formula	space group	theory	result
YSnTe₂Se₂	P4/nmm, #129	r2SCAN+rVV10, from the optical spectrum	plasma energy of the free electrons 5.18 eV
PbHfO₃	R3m, #160	r2SCAN	formation energy -2.76 eV per atom
Na2Zr3H4O5	R3m	r2SCAN	electronic permittivity 4.41
ScAu₂Si₂	I4/mmm, #139	r2SCAN	volume 17.6 Å³ per atom
Cd₃IBr₅	Pmn2₁, #31	HSE06+D3	magnetic moment 0.00 μB per atom
Ba6AuInN2	Amm2	r2SCAN	formation energy -0.52 eV per atom
K₃Cu₃Ta₂S₈	C2/c, #15	HSE06	theoretical band gap 3.20 eV
kesterite-type Ag₂ZnGeSe₄	-	r2SCAN+rVV10	density 5.69 g/cm³; energy above competing phases 6 meV/atom; cohesive energy 3.24 eV/atom